According to DFT (PBEsol), ZnMnS2 in R3m (remark: not the ground state) has a heat of formation of -0.60 eV atom⁻¹. At the PBE+D3(BJ) level, Bi₂Te₂S in R3m shows a heat of formation of -0.28 eV atom⁻¹. At the MACE-MPA-0+D3(BJ) (machine-learned potential) level, YInAl2O6 in Cm shows a heat of formation of -2.96 eV atom⁻¹. According to PET-OMat-S (machine-learned potential), ZrMo₂N₃ in P6₃22 has a heat of formation of -0.79 eV atom⁻¹. According to DFT-LDA, Li2AgPb in F-43m has a heat of formation of -0.33 eV atom⁻¹. According to WC, KLaTi₂O₆ in Amm2 has a heat of formation of -3.29 eV atom⁻¹. At the DFT (PBE) level, LuScTa₂O₈ in P2 shows a heat of formation of -3.25 eV atom⁻¹. At the RPBE level, Sn3CO8 in C2 (remark: doubtful: it includes the strain energy of another functional's geometry) shows a heat of formation of -1.04 eV atom⁻¹. At the LAK level, KScHf₂O₆ in I-42m shows a heat of formation of -3.49 eV atom⁻¹. At the PET-OMat-S (machine-learned potential) level, CoAg in Cmmm shows a heat of formation of 0.47 eV atom⁻¹. At the MACE-MPA-0 (machine-learned potential) level, Co₂NiSn₂S₂ in C2/m shows a heat of formation of -0.36 eV atom⁻¹. At the SevenNet-l3i5 (machine-learned potential) level, YC₆ in Pm-3m shows a heat of formation of 1.55 eV atom⁻¹. At the DFT (PBE) level, Sr3CoFe2O6 in P4/mmm shows a heat of formation of -1.89 eV atom⁻¹. According to PBEsol+D3(BJ), ordered Cd₀.₇₅Zn₀.₂₅Se in Pm (remark: doubtful: it includes the strain energy of another functional's geometry) has a heat of formation of -0.48 eV atom⁻¹. According to r2SCAN meta-GGA, Sb₂AlAs₃ in I-4m2 has a heat of formation of 0.07 eV atom⁻¹. According to r2SCAN+SOC, HfV₃N₄ in Pm-3m (remark: doubtful: it includes the strain energy of another functional's geometry) has a heat of formation of -1.26 eV atom⁻¹.